PBEsol on HSE06 geometries predicts that a Ti_Ga-O_i pair in monoclinic Ga2O3 (charge 0, spin 1/2, on the Ga site with 6 O at a mean 2.00 Å, about C1 symmetry, nucleus: O with 3 Ga at 1.81 to 1.96 Å, 4.35 Å from the atom with the most spin) (remark: this charge is never the stable one) has an isotropic ¹⁷O hyperfine constant A_iso of -19.1 MHz, a ¹⁷O anisotropic HFCC A_aniso (A∥ = A_iso + 2A_aniso) of -7.01 MHz, an oxygen-17 quadrupole coupling constant (QCC) of 6.20 MHz and a Voronoi spin population of the atom of 0.042 electrons.

r2SCAN on HSE06 geometries gives a Na_Mg-Na_Mg pair in periclase (MgO) (charge 0, spin 1, about D2h symmetry, nucleus: O with 5 Mg at 2.04 to 2.12 Å and 1 Na at 2.19 Å, 3.15 Å from the atom with the most spin, mean of 4 alike) (remark: HSE06, which gave the structure, may spread the hole too far; in a test radical the isotropic part was over 25% off the all-electron value) an isotropic ¹⁷O hyperfine constant A_iso of -3.19 MHz and a ¹⁷O anisotropic HFCC A_aniso (A∥ = A_iso + 2A_aniso) of -2.96 MHz.

DD-PBE0 on HSE06 geometries predicts that Ga_Zr in monoclinic ZrO2 (charge 0, spin 1/2, about C1 symmetry, nucleus: O with 3 Zr at 2.03 to 2.18 Å, 2.93 Å from the atom with the most spin) (remark: a lower, rearranged state exists) has an isotropic ¹⁷O hyperfine constant A_iso of -3.87 MHz, a ¹⁷O anisotropic HFCC A_aniso (A∥ = A_iso + 2A_aniso) of -4.77 MHz, an oxygen-17 quadrupole coupling constant (QCC) of -0.98 MHz and a Voronoi spin population of the atom of 0.026 electrons.

r2SCAN on HSE06 geometries gives a S_O-F_i pair in m-HfO2 (charge 0, spin 1/2, on the O site with 3 Hf at a mean 2.08 Å, about C1 symmetry, nucleus: O with 3 Hf at 2.06 to 2.12 Å, 2.48 Å from the atom with the most spin) (remark: this charge is never the stable one; in a test radical the isotropic part was over 25% off the all-electron value) an isotropic ¹⁷O hyperfine constant A_iso of -35.9 MHz and a ¹⁷O anisotropic HFCC A_aniso (A∥ = A_iso + 2A_aniso) of -18.1 MHz.

HSE predicts that Os_Al in alpha-Al2O3 [#167] (charge +2, spin 3/2, about C3 symmetry, nucleus: O with 3 Al at 1.92 to 2.11 Å and 1 Os at 1.96 Å, 1.96 Å from the atom with the most spin, mean of 3 alike) has an isotropic ¹⁷O hyperfine constant A_iso of -2.10 MHz, a ¹⁷O anisotropic HFCC A_aniso (A∥ = A_iso + 2A_aniso) of 2.87 MHz, a Voronoi spin population of the atom of 0.091 electrons, a net s-electron spin within the atom's projector augmented-wave sphere of 0.001 electrons and a p contribution to the site's PAW-sphere spin magnetisation of 0.053 electrons.

HSE predicts that a Hf_Si-N_O pair in alpha-quartz SiO2 (charge +1, spin 1, about C1 symmetry, nucleus: O with 1 Si at 1.61 Å and 1 Hf at 1.88 Å, 2.86 Å from the atom with the most spin) has an isotropic ¹⁷O hyperfine constant A_iso of -1.87 MHz, a ¹⁷O anisotropic HFCC A_aniso (A∥ = A_iso + 2A_aniso) of -1.58 MHz, an oxygen-17 quadrupole coupling constant (QCC) of -2.67 MHz, a η_EFG of 0.44, a Voronoi spin population of the atom of 0.017 electrons and a net s-electron spin within the atom's projector augmented-wave sphere of 0.001 electrons.

HSE gives Co_La in hexagonal La2O3 (charge +1, spin 5/2, about C3v symmetry, nucleus: O with 1 Co at 1.84 Å and 3 La at 2.40 Å, 1.84 Å from the atom with the most spin) an isotropic ¹⁷O hyperfine constant A_iso of -13.6 MHz, a ¹⁷O anisotropic HFCC A_aniso (A∥ = A_iso + 2A_aniso) of -5.27 MHz, an oxygen-17 quadrupole coupling constant (QCC) of -3.67 MHz, a η_EFG of 0.00, a Voronoi spin population of the atom of 0.335 electrons and a net s-electron spin within the atom's projector augmented-wave sphere of 0.010 electrons.

PBEsol on HSE06 geometries gives B on Si's site next to interstitial H in HfSiO4 [I41/amd] (charge +1, spin 1/2, about C1 symmetry, nucleus: O with 1 B at 1.42 Å and 2 Hf at 2.15 to 2.22 Å, 2.49 Å from the atom with the most spin) an isotropic ¹⁷O hyperfine constant A_iso of -4.17 MHz, a ¹⁷O anisotropic HFCC A_aniso (A∥ = A_iso + 2A_aniso) of -13.2 MHz, an oxygen-17 quadrupole coupling constant (QCC) of -3.13 MHz and a Voronoi spin population of the atom of 0.084 electrons.